formula, symmetry, case, theory, remark, ΔEf [eV]
ferroelectric LiTaO3, -, "neutral Ta-on-Li antisite defect, 40-atom cell, from the pure elements", revPBE, doubtful: it includes the strain energy of another functional's geometry, 4.43
W4S5Te3, Pm, "neutral vacancy on the Te sublattice (site 1 of 3), 24-atom cell, from the pure elements", PBE+D3(BJ), -, 2.19
Mo3S4Te2, -, "neutral vacancy on the S sublattice (site 3 of 4) in a sheet, 27-atom cell, from the pure elements", SevenNet-l3i5 (machine-learned potential), -, 2.81
RuIrO4, Cmmm, "neutral Ru-on-Ir antisite, under -1.5% of biaxial strain in the (100) plane ({110} on the underlying tetragonal axes), 24-atom cell, from the pure elements", SCAN, doubtful: it includes the strain energy of another functional's geometry, -0.94
zincblende AlP, -, "neutral vacancy on the P sublattice, 54-atom cell, P-rich", vdW-DF-C09, doubtful: it includes the strain energy of another functional's geometry, 4.00
cubic ZnSe, -, "neutral Li interstitial defect, 32-atom cell, Se-rich", DFT-PBE, -, 0.40
BiSb3Se2Te4, Cm, "neutral Se-on-Sb antisite defect (site 3 of 3), 30-atom cell, from the pure elements", PBE+D3(BJ), -, 1.22
CsCd4As3, R-3m, "neutral Cd vacancy (4-fold site), 32-atom cell, from the pure elements", DFT-PBEsol, -, 1.06
SnSi3O8, Cmmm, "neutral vacancy on the O sublattice (next to 1 O, 2 Si and 1 Sn), 24-atom cell, from the pure elements", MACE-MPA-0 (machine-learned potential), -, 4.04
NaCl-type CdS, -, "neutral S interstitial, 32-atom cell, S-rich", r2SCAN+D3(BJ), doubtful: it includes the strain energy of another functional's geometry, 1.32
NbWMo2S8, Pmm2, "neutral H interstitial defect, 24-atom cell, from the pure elements", rev-vdW-DF2, -, -0.17
GaAl2As3, C2/m, "neutral As-on-Ga antisite, 30-atom cell, from the pure elements", WC, doubtful: it includes the strain energy of another functional's geometry, 0.44
YSc3O6, R3, "neutral vacancy on the Y sublattice, 40-atom cell, from the pure elements", DFT (LDA), doubtful: it includes the strain energy of another functional's geometry, 13.16
GeSi2N4, Pm, "neutral Ge-on-Si antisite defect (site 2 of 4), 28-atom cell, from the pure elements", DFT-PBEsol, -, 2.33
NbWS2Se2, P3m1, "neutral vacancy on the S sublattice (next to 3 W), 24-atom cell, from the pure elements", PBE+D3(BJ), -, 3.93
GeBiSbTe4, -, "neutral vacancy on the Te sublattice (next to 3 Bi and 3 Ge) in a sheet, 28-atom cell, from the pure elements", DFT-PBE, -, 1.86